Ru at the Σ3 (112)[1-10] symmetric tilt grain boundary (coherent twin) in bcc W (substituting for W, 2.71 solute atoms per nm²) was studied in r2SCAN + Landauer transport (remark: this method missed its lab check on pure metals' clean boundaries; the functionals differ widely on the added resistance; may not be converged), where its specific resistance added to the clean boundary's equals 0.084 fΩ m², its specific resistance equals 1.08 fΩ m², its mean electron reflection probability equals 47.5 % and its Landauer conductance per area equals 0.4399 ×10¹⁵ S/m².
the C-decorated Σ9 (114)[11̄0] symmetric tilt grain boundary in fcc Rh (interstitial segregant, 3.26 atoms/nm² of boundary) was studied in LAK + Landauer transport (remark: the same calculation in r2SCAN missed its lab check on pure metals' clean boundaries; may not be converged), where its specific resistance added to the clean boundary's equals 0.129 fΩ m², its specific resistance equals 0.528 fΩ m², its mean electron reflection probability equals 55.8 % and its Landauer conductance per area equals 1.057 ×10¹⁵ S/m².
copper occupying aluminum sites at a Σ7 (321)/[1̄11] symmetrical tilt boundary in RuAl with the CsCl structure (solute coverage 3.0 atoms/nm²) was studied in r2SCAN + Landauer transport (remark: this method missed its lab check on pure metals' clean boundaries; may not be converged), where its specific resistance added to the clean boundary's equals -0.060 fΩ m², its specific resistance equals 1.06 fΩ m², its mean electron reflection probability equals 59.3 % and its Landauer conductance per area equals 0.5575 ×10¹⁵ S/m².
Within LDA + Landauer transport, cobalt at the Σ3 (111) coherent twin boundary with a [11̄0] tilt axis in fcc iridium (substitutional (Ir replaced), solute loading 3.12 atoms per nm²) (remark: the same calculation in r2SCAN missed its lab check on pure metals' clean boundaries; what a magnetic solute adds depends strongly on the functional; may not be converged) is found to have a specific resistance added to the clean boundary's of 0.0868 fΩ m², a specific resistance of 0.183 fΩ m², a mean electron reflection probability of 26.0 % and a Landauer conductance per area of 1.423 ×10¹⁵ S/m².